Crystal  System  Theory  Shortest Ge-Ta bond length between adsorbate and surface [Å]
GeH4 adsorbed on bare Ta(110)  coverage 0.81 per nm², reacted: split into GeH (on Ta) and 3 × H (on Ta), 3 Ge-H bonds opened  vdW-DF2  2.64